[transition-state theory on r2SCAN+rVV10 (no better than guessing on published processes)] Si0.5Ge0.5(100)-(2×1), with one H on each dimer atom versus amorphous SiO2 with 4.1 OH per nm², initial uptake of tricarbonyl(trimethylenemethane)ruthenium after the inhibitor (dimethylamino)trimethylsilane (100 Pa; a layer with a one-molecule gap in each cell wherever it stays), precursor pressure at the surface 10 Pa (remark: this method missed its lab check on sticking probabilities; first steps on ideal surfaces, not a film's selectivity; one patch of a glass that a learned potential made; the limits are for a further step that takes 1 s or no time; the reference surface relaxed to a lower form; the slab has a lower form; this approach missed its lab check on selectivity; uptake on H-terminated SiGe is rough; uptake on SiO2 is rough): lower bound on the uptake rate ratio of hydrogen-terminated SiGe to SiO2 at 250 °C (in orders of magnitude) = 0.5, upper bound on the base-10 logarithm of the ratio of the uptake rate on hydrogen-passivated SiGe to that on SiO2 at 250 °C = 2.3